DFT results

compound & symmetry & method & result \\
\hline
C$_{8}$H$_{10}$FNO & P$\bar{1}$ & HSE06+D3 & mean electron mass 3.32 electron masses \\
MoSe$_{6}$W$_{2}$ & P$\bar{6}$m2 & optB88-vdW & hole mass (harmonic mean over directions) 0.948 m_e \\